crystal & case & theory & remark & result \\
\hline
hydroxylated α-Al2O3(0001) with a bridging OH density of 15.3 nm⁻² & band of the O-H stretch of weakly hydrogen-bonded OH bonded to two Al (mixed with the O-H stretch of OH bonded to two Al; one mode per cell) at the reacting site after the step O-H* + SiH2Cl2 → O-SiH2Cl* + HCl, 1.4 nm² per periodic cell & PBEsol & not checked against measurements; the product may have lower forms; rough, from few k-points & IR band intensity per simulation cell (sum over both field directions parallel to the surface) 110 km/mol \\
Si(100)-(2×1):H,NH2 (one of each per dimer, NH2 at the same end of every dimer in a row) & band of the Si-N stretch of NH2 bonded to Hf and Si (one mode per cell) at the reacting site after the step N-H* + HfCl4 → N-HfCl3* + HCl, 1.2 nm² per periodic cell & rev-vdW-DF2 & not checked against measurements; the product may have lower forms & infrared intensity per cell for polarization perpendicular to the surface 9.1 km/mol \\
α-cristobalite SiO2(101) with 4.9 single silanols per nm² & band of the bend of OH bonded to Si (the 3rd highest in wavenumber of 3 such; one mode per cell) at the reacting site after the step O-H* + SiMe2(NMe2)2 → O-SiMe(NMe2)2* + CH4, 1.6 nm² cell & PBEsol & not checked against measurements; the product may have lower forms; less sure, as it couples to atoms that were held & infrared intensity per cell for polarization perpendicular to the surface 37 km/mol \\
hydroxylated monoclinic HfO2(-111), with 2.3 terminal OH and 2.3 bridging OH per nm² & band of the antisymmetric Hf-O stretch of O bonded to C and two Hf (mixed with the skeletal bend at Hf bonded to seven O; one mode per cell) at the reacting site after the step O-H* + Hf(OMe)4 → O-Hf(OMe)3* + MeOH, 1.3 nm² cell & PBEsol & not checked against measurements; the product may have lower forms; less sure, as it couples to atoms that were held & infrared intensity per cell for polarization perpendicular to the surface 11 km/mol \\
β-Si3N4(0001) with 6.0 NH2 and 6.0 NH per nm² & band of the symmetric N-H stretch of weakly hydrogen-bonded NH2 bonded to Si (9 modes per cell), 1.5 nm² cell & rev-vdW-DF2 & not checked against measurements & infrared intensity per cell for polarization perpendicular to the surface 0.7 km/mol \\
bare Ru(0001) & band of the antisymmetric deformation of CH3 bonded to N (mixed with the umbrella of CH3 bonded to N; the higher in wavenumber of 2 such; 15 modes per cell) at the reacting site after the step Hf(NMe2)4 → Hf(NMe2)3* + NMe2*, 1.0 nm² cell & rev-vdW-DF2 & not checked against measurements; the product may have lower forms & infrared intensity per cell for polarization perpendicular to the surface 9.4 km/mol \\
H-terminated Ge(100)-(2×1) (one H per dimer atom) & band of the bend of GeH bonded to three Ge (6 modes per cell) at the reacting site before the step Ge-H* + MoO2Cl2 → Ge-MoO2Cl* + HCl, 1.3 nm² per periodic cell & PBEsol & not checked against measurements & infrared intensity per cell for polarization perpendicular to the surface 0.5 km/mol \\
Si0.5Ge0.5(100)-(2×1), with one H on each dimer atom & band of the Si-H stretch of SiH bonded to two Ge and Si (one mode per cell) at the reacting site after the step Si-H* + Hf(NMe2)4 → Si-Hf(NMe2)3* + HNMe2, 1.2 nm² cell & rev-vdW-DF2 & not checked against measurements; one random arrangement of the alloy; the product may have lower forms & infrared intensity per cell for polarization perpendicular to the surface 18 km/mol \\